Computed values

At the r2SCAN level, LaSnH(111) (Cmcm) shows an E<sub>vac</sub> − E<sub>F</sub> of 3.86 eV.